Simulation summary

Bi2OS2 (P4/nmm), P substituting for S (1-fold site), 25% P; rVV10 (remark: doubtful: the moment doesn't fit the electron count, so bands are partly filled on this k-mesh); total spin magnetic moment of the cell 0.642 μB; largest local spin magnetic moment μ<sub>spin</sub> 0.340 μB
Sc2BiS (R-3m), (11-20) surface, 5.7 Å film; MACE-MPA-0 (machine-learned potential); surface energy γ 0.8 J/m²
cubic CaLaZnIn (F-43m, #216), (110) face, film thickness 10.7 Å; HSE06 hybrid DFT (remark: doubtful: it includes the strain energy of another functional's geometry); surface energy γ 0.8 J/m²
RuNi2Ga3 (P4/mmm); BEEF-vdW; theoretical electronic band gap 0.0 eV
rhombohedral Ba<sub>6</sub>IrPt (R-3, #148); r2SCAN meta-GGA; average DOS within approximately ±0.2 eV of the Fermi level 0.935 states/eV per atom
cubic BaPtGa (P2<sub>1</sub>3, #198), (001) face, film thickness 3.4 Å; PET-OMat-S (machine-learned potential); surface energy γ 0.7 J/m²
ZrTiGe (P-62m); PET-MAD-S 1.6 (machine-learned potential); lowest optical phonon frequency at Γ (imaginary shown as negative) 116.5 cm⁻¹
MnNi4Ge (C2/m), (100) surface, 7.5 Å film; HSEsol (remark: doubtful: it includes the strain energy of another functional's geometry); surface energy γ 1.9 J/m²